At the r2SCAN meta-GGA level, Lu_Sr (12-fold site) in Ruddlesden–Popper Ti2Sr3O7 (I4/mmm) (substituted fraction x = 1/6) shows a lattice constant a of 3.906 Å, a lattice constant c of 20.29 Å and a change in volume per atom of -0.572 %.
At the HSE06 hybrid DFT level, a slab cut parallel to the (001) plane of MoTa4 (film thickness ~8 Å, {100}-oriented with respect to the parent cubic axes, Zr in place of the outermost Ta) shows a work function of 3.8 eV.
According to BEEF-vdW, Si2CGe (Fmm2) (remark: doubtful: it includes the strain energy of another functional's geometry) has an energy of formation of 0.4 eV per atom.
According to MACE-MPA-0 (machine-learned potential), Mo_Ge in GeSe2 (germanium diselenide) (I-42d) (substituted fraction x = 1/10) has a substitution energy of 0.2 eV.
According to r2SCAN meta-GGA, the (100) surface of Ag2Al (C2/m) (14.8 Å film) has a work function of 4.2 eV.
At the HSE06 hybrid DFT level, neutral Ta_Mo (next to 4 Mo and 4 Ta) in Mo3Ta2 (R-3m) (35-site supercell, μ_Ta at the Ta-rich limit) (remark: doubtful: it includes the strain energy of another functional's geometry) shows a defect formation energy of -0.4 eV.
At the r²SCAN+D4 level, AlIn2PSb2 (I-4m2) shows a volume of 30 Å³ per atom.
According to DFT (PBEsol), MoNa2Cl5F (Cm) has an energy of formation of -1.5 eV per atom.